GGA-PBEsol run on Hf5ZrC3N3 (space group P3m1), substitutional Ti impurity at the Hf site (Ti(Hf)) (site 3 of 5), 1 in every 15 substituted finished: electronic density of states near the Fermi level (within about 0.4 eV) = 0.226 states/eV per atom
r²SCAN run on Hf3UN4 (space group Pm-3m) finished: computed Eg = 0.00 eV
DFT-LDA run on Ir3Se2Te4 (space group C2/m), (110) surface, 15.4 Å film finished: E_vac − EF = 5.08 eV
SevenNet-0 (machine-learned potential) run on Mn2VB4 (space group P1) finished: average volume per atom = 8.1 Å³ per atom
OFR2 run on Zr3Mo3N4 (space group R32), substitutional W impurity at the Zr site (W(Zr)), 1 in every 12 substituted finished: electronic density of states near the Fermi level (within about 0.4 eV) = 0.541 states/eV per atom
GGA-PBEsol run on TaCu3Zn2 (space group P4/mmm), Sn substituting for Ta, 1 in 4 finished: electronic density of states near the Fermi level (within about 0.4 eV) = 0.360 states/eV per atom
HSE run on LiBaAs (space group P-6m2), substitutional Rb impurity at the Ba site (Rb(Ba)), 1 in every 8 substituted finished: computed maximum gap around the Fermi energy = 1.296 eV, computed HOMO-LUMO gap = 0.000 eV
MACE-MPA-0+D3(BJ) (machine-learned potential) run on InSbO3 (space group R-3) finished: lowest Γ-point phonon frequency excluding acoustic modes (imaginary reported as negative) = 86.86 cm-1
GGA-PBEsol run on YbBi2O4Br (space group P4/mmm), neutral Br interstitial, 32-atom cell (remark: doubtful: two programs disagree under PBEsol) finished: electronic density of states near the Fermi level (within about 0.4 eV) = 0.432 states/eV per atom
r²SCAN run on Cr5Rh (space group P4/mmm), substitutional Mo impurity at the Cr site (Mo(Cr)) (13-fold site), 1 in every 20 substituted (remark: doubtful) finished: electronic density of states near the Fermi level (within about 0.4 eV) = 0.606 states/eV per atom, spin polarization near EF = 65.64 %, net spin magnetization integrated over the cell = 12.45 Bohr magnetons, largest local magnetic moment (spin contribution) = 2.908 Bohr magnetons
PET-OMat-S (machine-learned potential) run on SnGe2Se2Te (space group Cmc21) finished: lowest Γ-point phonon frequency excluding acoustic modes (imaginary reported as negative) = 38.04 cm-1
vdW-DF2 run on (001) BaZnCl4 surface (space group Pbcn), 3.4 Å thin film finished: ionization energy = 7.60 eV
GGA-PBEsol run on Sc3Pt2Au (space group P4/mmm), neutral Sc vacancy (V(Sc)) (8-fold site), simulation box of 24 atoms finished: electronic density of states near the Fermi level (within about 0.4 eV) = 0.604 states/eV per atom
PET-OMat-S (machine-learned potential) run on Ag3ZnIn8 (space group Pm-3m) finished: longitudinal sound velocity vl (polycrystalline) = 2.756 km/s, vt (polycrystal) = 1.296 km/s, Debye characteristic temperature from elastic data = 148.5 K
HSE run on V9Se8 (space group P1), S substituting for Se (site 2 of 8), 1 in 16 finished: electronic density of states near the Fermi level (within about 0.4 eV) = 0.324 states/eV per atom
MS1 run on Ba2PdAu3Zn4 (space group P-4m2), substitutional Hg impurity at the Au site (Hg(Au)) (4-fold site), 1 in every 12 substituted (remark: doubtful: it includes the strain energy of another functional's geometry) finished: substitutional energy = 0.54 eV